## amorphous GaZnO_x (Ga/Zn = 5/1), O atom (bonded to 1 Ga and 2 Zn; 3.95 Å from the defect) at an O vacancy (charge 0; the missing O was bonded to 3 Ga; nearest metals Ga at 1.5 Å, Ga at 1.6 Å, Ga at 2.8 Å, Ga at 3.1 Å and Ga at 3.7 Å)
DFT (r2SCAN) results
remark: not checked against measurements; a learned potential made the glass; with the core hole its sign may differ
initial-state O 1s binding-energy shift (relative to its element's mean in the defect-free film): -0.27 eV
initial-state O 1s binding-energy shift (relative to the same atom without the defect): 0.01 eV